{"formula": "Rb2TlBr3", "sg": "Immm", "case": "(010) surface, 10.1 Å slab", "xc": "HSE12", "conduction band minimum below the vacuum level [eV]": 1.31}
{"formula": "WTe2", "sg": "P-6m2", "case": "two-dimensional crystal, 2 layers thick", "xc": "HISS+SOC", "conduction band minimum below the vacuum level [eV]": 3.61}
{"formula": "SrMg2P2", "sg": "P-3m1", "case": "(11-20) surface, 6.4 Å slab", "xc": "DFT-r2SCAN", "conduction band minimum below the vacuum level [eV]": 2.96}
{"formula": "CdIn4Sb4S", "sg": "R3m", "case": "(11-20) surface, 6.8 Å slab", "xc": "r2SCAN+D3(BJ)-ATM", "conduction band minimum below the vacuum level [eV]": 4.27}